Simulation summary

r2SCAN predicts that MnAlSi (I4/mmm) (on the lattice of MnGaSi) has a density of states N(E) averaged over approximately EF ± 0.2 eV of 0.501 states/eV per atom.

WC predicts that Sr4Br3Cl5 (Pm) (remark: doubtful: it includes the strain energy of another functional's geometry) has a heat of formation of -2.45 eV/atom.

AM05+U gives GdLaO2 (C2/m) a density of states N(E) averaged over approximately EF ± 0.4 eV of 0.381 states/eV per atom, a spin polarisation near the Fermi level of 5.88 % and a maximum atom-resolved spin moment of 6.898 μ_B.

r2SCAN+D3(BJ)-ATM gives Bi2Ge2O7 (C2/m) a hole effective mass mh* harmonically averaged over directions of 1.470 m0.

PBEsol predicts that ZnLaPtAu (R3m) has a heat of formation of -0.75 eV/atom.

r2SCAN+SOC predicts that TaNbGe (Fmmm) has a heat of formation of -0.39 eV/atom.

r2SCAN+SOC predicts that PbCdSn2Se4 (P2/m) (ε_[100] = -1.5%, uniaxial) has an atomic volume of 26.6 Å³/atom.

PBEsol gives Ru3GeSi2 (P4/mmm) a basal-plane ρλ of 15.34 10⁻¹⁶ Ω m², a ρλ along the c-axis of 16.96 10⁻¹⁶ Ω m², a Poisson's ratio (Voigt–Reuss–Hill average) of 0.324, an aggregate compressional wave velocity VP of 6.542 km/s, an isotropic aggregate VS of 3.340 km/s and a Debye characteristic temperature from elastic data of 477.4 K.

rev-vdW-DF2 gives Pt3TeSOSe3 (Cm) (remark: doubtful: it includes the strain energy of another functional's geometry) a heat of formation of -0.36 eV/atom.

revTPSS predicts that Sc2In2GaN5 (R-3m) (remark: doubtful: it includes the strain energy of another functional's geometry) has a heat of formation of -0.70 eV/atom.

HSE06 predicts that Ge2Si3 (P63/mmc) has a computed energy gap of 0.00 eV.

PBEsol+DMFT gives Y3CoAl3Sn2 (P-62m) a highest long-lived on-site d-electron moment in the paramagnetic (PM) phase of 0.164 μ_B, a largest instantaneous d-electron local moment of 1.416 μ_B and an effective mass enhancement of 1.110.

PET-OMat-S (machine-learned potential) predicts that Rb2HfBr4I2 (C2/m) (ε_[010] = -2.4%, uniaxial) has a strain energy per atom of 0.858 meV/atom and a σ (uniaxial, tension positive) of -0.295 GPa.

HSE12s+SOC gives niobium sesquioxide (Nb2O3) (C2/c) a computed energy gap of 0.00 eV.

PBEsol gives Ag8Al (I4/mmm) a density of states N(E) averaged over approximately EF ± 0.2 eV of 0.280 states/eV per atom.

PBEsol+D3(BJ) gives B3PAsSb (P3m1) (under 2 GPa) a computed energy gap of 0.48 eV.

optB88-vdW gives AgAuSb (P4/nmm) an atomic volume of 21.9 Å³/atom.

PBEsol predicts that Li2MgHgBi2 (P-4m2) has an atomic volume of 26.1 Å³/atom.

EAM (force field) predicts that MgZrAuAg (F-43m) has an atomic volume of 19.5 Å³/atom.

r2SCAN predicts that CdZn2SSe2 (Cm) (ε_[100] = +2%, uniaxial) has a length of lattice vector a of 13.71 Å, a b-axis length of 4.011 Å, a c lattice constant of 5.709 Å, a crystal density of 5.071 g/cm³, an average nearest-neighbor distance of 2.425 Å and a minimum first-shell coordination distance d_min of Cd of 2.557 Å.

PBEsol predicts that Ni4Mn3Cu (Fmm2) (remark: doubtful) has a heat of formation of 0.01 eV/atom.

HSEsol+SOC predicts that TaNbPt2Pd8 (C2/m) (under uniaxial strain of +4.5% in the [100] direction, other dimensions fixed) has a density of states N(E) averaged over approximately EF ± 0.4 eV of 0.424 states/eV per atom.

HLE16 gives MgHfO3 (R3c) a mean clamped-ion dielectric constant of 3.754, a long-wavelength refractive index n∞ averaged over polarisation directions of 1.938 and a ne − no of -0.020.

AFQMC predicts that SrCa2Sb2 (P-3m1) has an E_coh of 3.351 eV/atom.